{"formula": "nitrided SiO2/4H-SiC (polar faces)", "case": "C atom (bonded to 1 H at 1.09 Å and 3 Si at 1.87 to 1.88 Å; bonded to the added H; 3.4 Å into the 4H-SiC from the interface at the C face (000-1) of 4H-SiC) at interstitial H (charge +1; 2.3 Å into the 4H-SiC from the interface at the C face (000-1) of 4H-SiC) in a stack", "xc": "DFT-HSE06", "remark": "one small model of the interface", "intrinsic-atomic-orbital (IAO) charge of C (ground state) [e]": -0.95}